Simulation summary

crystal & method & remark & result \\
\hline
monolayer MoSe2 on Au(111) & r2SCAN+rVV10 with HSE06 band edges & this method failed a lab check: a barrier's change between two contacts, against spectra & Schottky barrier height for electrons 0.737 eV; Schottky barrier height for holes 1.07 eV \\
Pt(001) on a LaGaO$_3$(120) (orthorhombic perovskite structure) substrate & r2SCAN+rVV10 with HSE06 band edges & - & Schottky barrier height for electrons 3.38 eV \\
R-3m Bi4Se3(0001) on R-3c InF3(01-12) & r2SCAN+rVV10 with HSE06 band edges & this method failed a lab check: a barrier's change between two metals on one substrate & Schottky barrier height for electrons 1.06 eV; Schottky barrier height for holes 5.38 eV \\
Ti(0001) deposited on La$_2$Hf$_2$O$_7$(110) & r2SCAN+rVV10 with HSE06 band edges & this method failed a lab check: a barrier's change between two metals on one substrate & Schottky barrier height for electrons 1.60 eV; Schottky barrier height for holes 4.30 eV \\
Ni(111) on a LiTaO$_3$(10$\bar{1}$0) (lithium niobate structure) substrate & r2SCAN+rVV10 with HSE06 band edges & - & Schottky barrier height for electrons 1.57 eV \\
I4/m Hf5Te4(100) on Fd-3m C(111), fit 4 & r2SCAN+rVV10 with HSE06 band edges & this method failed a lab check: a barrier's change between two metals on one substrate & Schottky barrier height for electrons 4.10 eV; Schottky barrier height for holes 1.21 eV \\
MoSi$_2$ contact to Cd$_2$SeTe(001) & r2SCAN with HSE06 band edges & this method failed a lab check: a barrier's change between two contacts on one III–V crystal; this method failed a lab check: a barrier's change between two nitrides or other such compounds on Si or Ge & Schottky barrier height for electrons -0.141 eV; Schottky barrier height for holes 1.24 eV \\
Nb contact to AlAs(001) & r2SCAN with HSE06 band edges & this method failed a lab check: a barrier's change between two contacts on one III–V crystal; this method failed a lab check: a barrier's change between two nitrides or other such compounds on Si or Ge & Schottky barrier height for electrons 0.881 eV; Schottky barrier height for holes 1.11 eV \\
monolayer WSe$_2$/VSe$_2$ & r2SCAN+rVV10 with HSE06 band edges & this method failed a lab check: a barrier's change between two contacts, against spectra & Schottky barrier height for electrons 1.49 eV; Schottky barrier height for holes 0.257 eV \\
YGe$_3$(010) deposited on NaCl(100), lattice match 2 & r2SCAN+rVV10 with HSE06 band edges & this method failed a lab check: a barrier's change between two metals on one substrate & Schottky barrier height for electrons 0.509 eV; Schottky barrier height for holes 6.18 eV \\
Cr on BeTe(110) & r2SCAN with HSE06 band edges & this method failed a lab check: a barrier's change between two contacts on one III–V crystal; this method failed a lab check: a barrier's change between two nitrides or other such compounds on Si or Ge & Schottky barrier height for electrons 1.10 eV; Schottky barrier height for holes 1.30 eV \\
WC(10$\bar{1}$0) deposited on Cu$_2$O(110) & r2SCAN+rVV10 with HSE06 band edges & this method failed a lab check: a barrier's change between two metals on one substrate & Schottky barrier height for electrons 1.17 eV; Schottky barrier height for holes 0.785 eV \\
Nb$_2$Se(100) deposited on cubic CuI(110) & r2SCAN+rVV10 with HSE06 band edges & this method failed a lab check: a barrier's change between two metals on one substrate & Schottky barrier height for electrons 1.78 eV; Schottky barrier height for holes 0.780 eV \\
SrSn(010) deposited on AlN(11$\bar{2}$0), lattice match 2 & r2SCAN+rVV10 with HSE06 band edges & this method failed a lab check: a barrier's change between two metals on one substrate & Schottky barrier height for electrons 1.95 eV; Schottky barrier height for holes 3.69 eV \\
VN(100) deposited on BaZrO$_3$(100) & r2SCAN+rVV10 with HSE06 band edges & this method failed a lab check: a barrier's change between two metals on one substrate & Schottky barrier height for electrons 0.943 eV; Schottky barrier height for holes 3.74 eV \\
I4/mcm Zr2Si(101) on Fm-3m CaF2(110) & r2SCAN+rVV10 with HSE06 band edges & this method failed a lab check: a barrier's change between two metals on one substrate & Schottky barrier height for electrons 2.32 eV; Schottky barrier height for holes 7.17 eV \\
monolayer WS2 on As(0001) & r2SCAN+rVV10 with HSE06 band edges & this method failed a lab check: a barrier's change between two contacts, against spectra & Schottky barrier height for electrons 0.614 eV; Schottky barrier height for holes 1.45 eV \\
PtCoO$_2$(01$\bar{1}$2) deposited on monoclinic HfO$_2$(11$\bar{1}$) & r2SCAN+rVV10 with HSE06 band edges & this method failed a lab check: a barrier's change between two metals on one substrate & Schottky barrier height for electrons 2.61 eV; Schottky barrier height for holes 3.05 eV \\
α-W(110) deposited on BAs(111)A, lattice match 4 & r2SCAN+rVV10 with HSE06 band edges & this method failed a lab check: a barrier's change between two metals on one substrate & Schottky barrier height for electrons 0.839 eV; Schottky barrier height for holes 0.915 eV \\
Gd$_2$BiO$_2$(001) deposited on cubic ZnS(100) & r2SCAN+rVV10 with HSE06 band edges & this method failed a lab check: a barrier's change between two metals on one substrate; 4f levels left out & Schottky barrier height for electrons 1.17 eV; Schottky barrier height for holes 2.23 eV \\
Sb(0001) deposited on ZnF$_2$(100) & r2SCAN+rVV10 with HSE06 band edges & this method failed a lab check: a barrier's change between two metals on one substrate & Schottky barrier height for electrons 0.856 eV; Schottky barrier height for holes 5.30 eV \\
Rh(100) deposited on 4H SiC(10$\bar{1}$0) & r2SCAN+rVV10 with HSE06 band edges & this method failed a lab check: a barrier's change between two metals on one substrate & Schottky barrier height for electrons 2.01 eV; Schottky barrier height for holes 1.13 eV \\
LaPb$_3$(110) deposited on CaO(100), lattice match 2 & r2SCAN+rVV10 with HSE06 band edges & this method failed a lab check: a barrier's change between two metals on one substrate & Schottky barrier height for electrons 1.58 eV; Schottky barrier height for holes 3.73 eV \\
Ag(100) deposited on BaS(100) & r2SCAN+rVV10 with HSE06 band edges & this method failed a lab check: a barrier's change between two metals on one substrate & Schottky barrier height for electrons 0.772 eV; Schottky barrier height for holes 2.29 eV \\